## a free-standing (111) film of 3 cation layers cut from cubic P-43m HfO2, bare, held to its symmetry
r2SCAN+rVV10 results
remark: the same calculation in HSE06 missed its lab check; keeps its phase only while its symmetry is held; the k-mesh can miss a band edge
ionisation potential from the bulk valence band maximum at the higher-vacuum-level face: 7.73 eV
bulk-based ionization potential (IP) of the surface with lower E_vac: 7.70 eV

## freestanding ZrO2 membrane with (112) faces and 8 cation layers, derived from the tetragonal P42/nmc polymorph, indices based on a 3.6 × 3.6 × 5.2 Å unit cell, +1.5% in-plane biaxial strain, no adsorbates
one-shot HSE06 on r2SCAN+rVV10 orbitals and geometries results
remark: this method missed its lab check; it may have no barrier to the lower form; only metastable; the k-mesh can miss a band edge
ionization energy from the bulk VBM averaged over both surfaces: 7.74 eV

## unsupported 2-cation-layer Hf0.5Zr0.5O2 (-111) slab cleaved from the monoclinic P21/c phase, alternating Hf/Zr atomic layers, clean surfaces
HSE06 on r2SCAN+rVV10 geometries results
remark: this method missed its lab check; the k-mesh can miss a band edge
ionisation potential from the bulk valence band maximum at the higher-vacuum-level face: 7.75 eV
bulk-based ionization potential (IP) of the surface with lower E_vac: 7.69 eV

## a free-standing (101) film of 6 cation layers cut from tetragonal (P42/nmc) HfO2, indexed on a 3.6 × 3.6 × 5.2 Å cell, bare, doped with 2 Sc for Hf and 1 O vacancy per 45 Å² cell, dopants in the middle layers
r2SCAN+rVV10 results
remark: not checked against measurements; includes the doped film's leaving its phase; the k-mesh can miss a band edge
higher of the two faces' vacuum levels minus the valence band edge energy: 6.72 eV
depth of the valence band maximum below the lower of the two surface vacuum levels: 6.50 eV
E_vac − E_CBM at the surface with the higher vacuum level: 2.39 eV
electron affinity of the surface with the lower vacuum level: 2.17 eV
calculated band gap (counting any surface states): 4.3 eV